First-principles data

KHg(SO$_{4}$)$_{2}$ (space group P-3) was studied in DFT-r2SCAN, where its net spin magnetic moment including spin–orbit interaction equals 0.99 μB per formula unit.

YBi$_{2}$TaO$_{7}$ (space group Imma) was studied in DFT-r2SCAN, where its n(Ta 5d) per atom summed over filled states equals 2.3, its band center ε_5d − E$_{VBM}$ of occupied Ta states equals -4.15 eV, its n(O 2p) per atom summed over filled states equals 5.0 and its band center ε_2p − E$_{VBM}$ of occupied O states equals -2.54 eV.

Within r²SCAN+U, ilmenite-type MnSnO$_{3}$ (space group R-3) is found to have an average spin moment m$_{s}$ per Mn site including the moments it induces of 5 Bohr magnetons.

Pd$_{12}$Au$_{3}$Sb (space group P4/mmm) was studied in DFT-r2SCAN, where its compression modulus equals 172 GPa.

Within r²SCAN+U, VP2O6 (space group C2/c) is found to have an average net Bader charge per V atom of 1.61 e, an average net Bader charge per P atom of 3.89 e and an average net Bader charge per O atom of -1.57 e.

Within DFT-r2SCAN, Cu$_{3}$MnS$_{4}$ (space group Pmn2$_{1}$) is found to have an average net Bader charge per Cu atom of 0.62 e, an average net Bader charge per Mn atom of 1.18 e and an average net Bader charge per S atom of -0.76 e.

Within DFT-r2SCAN, Ca3SiO (space group Pm-3m) is found to have a density of states effective mass for electrons of 0.24 m_e, a N$_{C}$ (300 K) of 3e+18 cm⁻³, a splitting between the lowest and second-lowest conduction bands of 0.00 eV, an effective mass of a hole (m*$_{h}$) of 0.12 m_e, a hole DOS effective mass of 0.33 m_e and a VB effective density of states at room temperature of 4.7e+18 cm⁻³.

Within r²SCAN+U, CrNb$_{3}$(PO$_{4}$)$_{6}$ (space group R3) is found to have a m$_{e}$* in the ab plane of 7.2 m_e and an effective mass of electrons along the crystallographic c axis of 7.2 m_e.

HfTaGa (space group Fmmm) was studied in DFT-r2SCAN, where its n(Ga 4p) per atom summed over filled states equals 2.5 and its centre of gravity of the occupied Ga 4p states with respect to the Fermi energy equals -2.85 eV.

Within r²SCAN+rVV10, C4H12FNO4Os (space group Aem2) is found to have a formation energy per atom of -0.50 eV/atom.

Tl$_{3}$OsF$_{8}$ (space group P6$_{3}$mc) was studied in DFT-r2SCAN, where its electron effective mass m* equals 13.00 m_e.

Within r²SCAN+rVV10, C$_{12}$H$_{12}$CdI$_{2}$N$_{6}$ (space group P-1) is found to have a calculated band-gap energy of 1.63 eV.

Ta$_{3}$Mn$_{2}$Ru (space group P4/mmm) was studied in DFT-r2SCAN, where its average net Bader charge per Ta atom equals 0.88 e, its average net Bader charge per Mn atom equals -0.68 e and its average net Bader charge per Ru atom equals -1.27 e.

Within DFT-r2SCAN, MgPtCuGa (space group F-43m) is found to have an ε″ (interband, 3 eV) of 13 and an ε″ (interband, 5 eV) of 6.4.

CsRbMn$_{2}$Br$_{6}$ (space group C2/c) was studied in r²SCAN+U+rVV10, where its average spin moment m$_{s}$ per Mn site including the moments it induces equals 5 Bohr magnetons.

LaPtAuAl$_{5}$ (space group Imm2) was studied in DFT-r2SCAN, where its 5d-projected local density of states at the Fermi level per eV per lanthanum atom equals 0.45, its 4f-projected local density of states at the Fermi level per eV per lanthanum atom equals 0.12, its 5d-projected local density of states at the Fermi level per eV per platinum atom equals 0.14, its 5d-projected local density of states at the Fermi level per eV per gold atom equals 0.070 and its 3p-projected local density of states at the Fermi level per eV per aluminum atom equals 0.22.